DFT results

| compound | symmetry | system | theory | remark | result |
|---|---|---|---|---|---|
| ordered Cd0.2Zn0.8S0.2Se0.8 (1 0 0) surface | I-4m2, #119 | 6.0 Å thin film | r2SCAN+SOC | doubtful: it includes the strain energy of another functional's geometry | E_surf 0.5 J m-2 |
| Au-Sn compound Au2Sn | I4/mmm, #139 | - | HSE12s | - | mean density of states in a window of roughly ±0.2 eV centred on E_F 0.267 states/eV per atom; average Fermi velocity 12.45 10⁵ m/s |